Calculated properties

Formula & Symmetry & Case & Method & Remark & Result & experiment \\
\hline
KFeB3As & I4/mmm, #139 & (001) surface & r2SCAN meta-GGA & - & surface energy γ 0.99 J/m2 & - \\
Be4SiN4 & P2/m, #10 & - & r2SCAN meta-GGA & - & net spin moment 0.00 μ_B/atom & - \\
Zn8Fe2O11 & P2, #3 & - & r²SCAN+U & - & modulus of elasticity in shear 45 GPa; Young's modulus 121 GPa & - \\
CdSb4Se4 & P-3m1 & - & r²SCAN+rVV10 & - & crystallographic density Dx 6.07 g/cm3; ΔE vs. competing phases 29 meV atom⁻¹; cohesive energy Ec 2.88 eV per atom; electronic DOS g(EF) 0.01 per eV per atom & - \\
BiTeS4 & C2 & - & r²SCAN+rVV10 & - & atomic volume 27.2 Å^3/atom & - \\
Bi2MnO4 & P21/c, #14 & - & r2SCAN meta-GGA & - & energy by which the lowest altermagnetic ordering is favored over its best non-AM competitor -0.3 meV per magnetic atom & - \\
FeN & P42/mmc & - & r2SCAN meta-GGA & - & crystallographic density Dx 5.37 g/cm3; cohesive energy Ec 4.75 eV per atom & - \\
Al2Mo4O9 & P321, #150 & - & r²SCAN+U & - & largest site-resolved magnetic moment 1.69 μ_B; μ_0M_s 0.00 T; energy change from FM to the most stable non-FM ordering -395 meV per magnetic atom & - \\
NiCuAuSe & Immm, #71 & - & r²SCAN+rVV10 & - & largest site-resolved magnetic moment 0.79 μ_B; μ_0M_s 0.00 T; abs(P(EF)) 0.00 %; energy change from FM to the most stable non-FM ordering -53 meV per magnetic atom & - \\
La3InO6 & R3 & - & HSE06 hybrid DFT & - & computed smallest direct band-gap energy Eg,dir 5.34 eV; computed E_gap with SO coupling 4.94 eV & - \\
LuNi2O4 & Fd-3m, #227 & - & r2SCAN meta-GGA & - & atomic volume 11.2 Å^3/atom & - \\
ordered Sr0.5Ca1.5PbSnPo3Te & Fmmm, #69 & - & r²SCAN+rVV10 & - & bulk elastic modulus 41 GPa & - \\
MgNi2Pd9Te2 & Pm, #6 & - & r2SCAN meta-GGA & the magnetic order is undecided & net spin moment 0.20 μ_B/atom & - \\
BaV2Sb2 & P-1, #2 & - & r2SCAN meta-GGA & the magnetic order is undecided & net spin moment 0.00 μ_B/atom & - \\
BaIn2Bi2 & R-3m, #166 & - & r²SCAN+rVV10 & - & bulk elastic modulus 36 GPa & - \\
CuAlSi2N4 & I-4 & (110) surface & r2SCAN meta-GGA & - & surface energy γ 3.17 J/m2 & - \\
EuTa2S6 & P-1, #2 & - & r2SCAN meta-GGA & - & crystallographic density Dx 5.54 g/cm3; ΔE vs. competing phases 12 meV atom⁻¹; cohesive energy Ec 5.37 eV per atom; electronic DOS g(EF) 0.34 per eV per atom & - \\
Sc3In & Pm-3m, #221 & - & r2SCAN meta-GGA & - & crystallographic density Dx 4.48 g/cm3; ΔE vs. competing phases 17 meV atom⁻¹; cohesive energy Ec 3.98 eV per atom; electronic DOS g(EF) 0.60 per eV per atom & Sc3In (hexagonal, P63/mmc): density = 4.38 g/cm³ \\
BiSbCl8 & P-1, #2 & (111) surface & r²SCAN+rVV10 & - & surface energy γ 0.13 J/m2 & - \\
Au3IrOF4 & P-1, #2 & - & r2SCAN meta-GGA & - & atomic volume 15.0 Å^3/atom & - \\
MgSb2Te4 & P-3m1, #164 & - & diffusion Monte Carlo on cohesion (with LDA's fixed nodes) & - & E_coh (DMC) 2.58 eV per atom & - \\
Y2Te2S & Cmcm, #63 & - & r²SCAN+rVV10 & - & formation energy -1.92 eV per atom & - \\
MgW2O6 & C2/m, #12 & - & r²SCAN+U & the magnetic order is undecided & largest site-resolved magnetic moment 0.39 μ_B; μ_0M_s 0.21 T; energy change from FM to the most stable non-FM ordering -0.1 meV per magnetic atom & - \\
Nb2V4O9 & Cc, #9 & - & HSE06 hybrid DFT & - & computed E_gap 1.14 eV & - \\